formula, symmetry, case, functional, remark, result
amorphous In-Ga oxide (In:Ga = 1:2), -, "In atom (bonded to 6 O; 3.77 Å from the defect) at an O vacancy (charge +2; the missing O was bonded to 1 In and 2 Ga; nearest metals Ga at 1.7 Å, Ga at 2.0 Å, In at 2.5 Å, Ga at 3.0 Å and Ga at 3.0 Å)", HSE06 on r²SCAN geometries, "such values missed their lab check, which had only other elements; a learned potential made the glass", quadrupole coupling C_Q of ¹¹⁵In -173 MHz
wurtzite AlN, P63mc, "Pt on Al's site, charge +2, spin 1/2, about Cs symmetry, nucleus: Al with 4 N at 1.87 to 1.96 Å, 3.25 Å from the atom with the most spin, mean of 2 alike", DD-PBE0 on HSE06 geometries, the isotropic part lacks core polarization, isotropic ²⁷Al hyperfine coupling a 5.06 MHz; axial ²⁷Al hyperfine coupling b (A∥ = a + 2b) 0.76 MHz
cubic LiF, Fm3̄m, "in tension along [110], other stresses relaxed", r2SCAN, past the first instability in r2SCAN, "lowest phonon frequency (over a small supercell's wavevectors without the translations, negative if imaginary, at 15% tensile strain) -3.92 THz; lowest phonon frequency (over a small supercell's wavevectors without the translations, negative if imaginary, at 22.5% tensile strain) -6.49 THz"
the gas-phase dissociative ionization e⁻ + Ge(hmds)(OH) → Ge(OH) + hmds⁺ (rearranged) + 2 e⁻, -, hmds: bis(trimethylsilyl)amido, B2GP-PLYP-D3(BJ)//ωB97X-D3(BJ), not checked against measurements, thermochemical threshold energy at 0 K 9.61 eV
non-crystalline Ga-Zn oxide of metal composition Ga:Zn = 2:1, -, hydroxyl's O at interstitial H (charge +1), r²SCAN with half a core hole, such values missed their lab check; a learned potential made the glass; some sites include a lasting rearrangement of the glass, "scatter (1σ) of the shift of the centroid of the O K-edge absorption (over 32 sites) 0.27 eV; shift of the centroid of the O K-edge absorption (relative to the same atom without the defect, mean over the 12 sites where it's bonded to 2 Ga) 1.33 eV; shift of the centroid of the O K-edge absorption (relative to the same atom without the defect, mean over the 10 sites where it's bonded to 1 Ga and 1 Zn) 1.26 eV; shift of the centroid of the O K-edge absorption (relative to the same atom without the defect, mean over the 8 sites where it's bonded to 1 Ga and 2 Zn) 1.13 eV"
non-crystalline In-Zn oxide of metal composition In:Zn = 1:1, -, "O atom (bonded to 2 In and 2 Zn; 3.85 Å from the defect) at interstitial H (charge +1; as a hydroxyl; nearest metals Zn at 2.5 Å, In at 2.6 Å, In at 2.6 Å, In at 2.7 Å and In at 3.1 Å)", r2SCAN, "not checked against measurements; a learned potential made the glass; includes a lasting rearrangement of the glass; without the cell's charged background, about 0.2 eV higher per unit of positive charge; with the core hole its sign may differ", initial-state O 1s binding-energy shift (relative to its element's mean in the defect-free film) 0.18 eV; initial-state O 1s binding-energy shift (relative to the same atom without the defect) 0.11 eV
amorphous oxide with a metal composition of In:Ga:Zn = 2:1:1, -, "O atom (bonded to 3 In and 1 Ga; 2.65 Å from the defect) at an O vacancy holding two H (charge +2; as one H on metal and a hydroxyl; the missing O was bonded to 1 In, 2 Ga and 1 Zn; nearest metals Ga at 1.7 Å, Zn at 2.0 Å, In at 2.2 Å, Ga at 2.9 Å and In at 3.8 Å)", r2SCAN, such values missed their lab check; a learned potential made the glass, quadrupole coupling C_Q of ¹⁷O 1.76 MHz; field-gradient asymmetry η 0.89
the reaction AlH3(N(CH3)3)* → AlH3* + N(CH3)3* on Mo(110) precovered with 5.3 Br per nm², -, 1.12 nm² cell, harmonic transition-state theory on r²SCAN+rVV10//rev-vdW-DF2, "the same calculation in rev-vdW-DF2 missed its lab check on clean surfaces' barriers; the layer rearranges into a higher form than its reference, and a lower one may exist; it may split as it lands; only an estimate, as no saddle converged; may be too fast, as any rise to the separated fragments isn't counted", log10 of the forward rate constant in s⁻¹ (200 °C) -5.9; log10 of the forward rate constant in s⁻¹ (300 °C) -2.4; log10 of the forward rate constant in s⁻¹ (400 °C) 0.1
bare Ta(110) surface, -, "surface Ta atom (bonded to 2 H and 10 Ta, and to C of the adsorbate; 0.1 Å above the adsorbate-free surface's top heavy atom) beside reacted GaEt3 (split into C2H5Ga (on Ta), C2H5 (on Ta), C2H4 (on Ta) and H (on Ta)), coverage 0.81 per nm²", r²SCAN+rVV10, other products may be lower, shortest bond length Ta-H 2.02 Å; longest bond length Ta-H 2.22 Å; shortest bond length Ta-Ta 2.84 Å; longest bond length Ta-Ta 3.30 Å; bond length Ta-C (to the adsorbate) 2.22 Å
BH₂F adsorbate on Rh(100), -, -, r²SCAN+rVV10//rev-vdW-DF2, "the same calculation in rev-vdW-DF2 missed its lab check; some starts fell apart, so it may be short-lived", "adsorption energy (negative if bound) -0.14 eV; formation energy (against BH3(g), HF(g) and H2(g)) -1.57 eV"
sixfold-coordinated site on the α-AlF₃ (011̄2) surface, -, "reaction Al* + 3 F* + 2 HBr(g) → Al vacancy + AlFBr2(g) + 2 HF(g) at a top Al atom (originally bonded to 6 F), 1.92 nm² cell", RPBE//r²SCAN+rVV10, r2SCAN+rVV10 missed its lab check on which materials etch, overall reaction energy per atom removed 3.71 eV
reaction Al(C2H5)(EtCp)* → Al(C2H5)* + (EtCp)* on Al/Ru-terminated RuAl(110), -, -, harmonic transition-state theory on r²SCAN+rVV10//rev-vdW-DF2, the same calculation in rev-vdW-DF2 missed its lab check on barriers; the slab's lower magnetic state isn't used, "log10 of the backward rate constant in s⁻¹ (300 °C, per site at unit coverages) 5.1"
amorphous In-Ga-Zn oxide (In:Ga:Zn = 10:1:1), -, "In atom (bonded to 6 O; 2.95 Å from the defect) at interstitial H (charge +1; as a hydroxyl; nearest metals In at 2.8 Å, In at 2.9 Å, In at 2.9 Å, In at 3.0 Å and In at 3.0 Å)", r2SCAN, "such values missed their lab check, which had only other elements; a learned potential made the glass; includes a lasting rearrangement of the glass", quadrupole coupling C_Q of ¹¹⁵In 117 MHz; field-gradient asymmetry η 0.49
Si₂Ge-back-bonded Ge dangling bond near the interface of SiO₂ with strain-free Si₀.₂₅Ge₀.₇₅(001), -, "0.9 Å into the Si0.25Ge0.75 from interface 1, total charge 0, reaction: Ge• + HF → Ge-F + H", r2SCAN, "one path at one site in one model; the released atom ends up bonded, not free; an end point may not be fully relaxed; the products have a lower arrangement; only H's modes are counted; not checked against measurements", zero-point correction to the forward barrier (with hydrogen) -0.207 eV; zero-point correction to the forward barrier (with deuterium) -0.146 eV; zero-point correction to the reverse barrier (with hydrogen) -0.105 eV; zero-point correction to the reverse barrier (with deuterium) -0.074 eV; zero-point correction to the reaction energy (with hydrogen) -0.102 eV; zero-point correction to the reaction energy (with deuterium) -0.072 eV
"reconstructed, initially unterminated m-HfO₂(001) with 2 Br substituting for each O (2.8 per nm²)", -, "recoil ejection of HfBr from the surface, kick along the outward normal to the group HfBr as a whole, which has 3 Hf-O and 1 Hf-Br bonds to the surface and whose Hf lies 2.47 Å below the highest atom, 1.06 nm² cell at 0 K", r²SCAN molecular dynamics, "not checked against measurements; may be off, as the trajectory didn't conserve energy well; a weaker kick sends it skimming sideways, and might free it in the end; the threshold for a recoil of one of its atoms alone could be quite different", threshold recoil energy (at which the Hf leaves as HfBr2O) 14.4 eV
non-crystalline In-Ga oxide of metal composition In:Ga = 1:1, -, "O atom (neighbours In at 2.05 Å (which has 4 O), In at 2.19 Å (5 O), In at 2.22 Å (6 O)), defect-free, quenched sample 6, 1 eV broadening, energy scale calibrated to ZnO's measured peak", LAK with a full core hole on r²SCAN geometries, not checked against measurements; a learned potential made the glass, peak cross-section of the O K-edge absorption (1st of 3 peaks) 0.85 Mb; peak cross-section of the O K-edge absorption (2nd of 3 peaks) 0.77 Mb; peak cross-section of the O K-edge absorption (3rd of 3 peaks) 0.40 Mb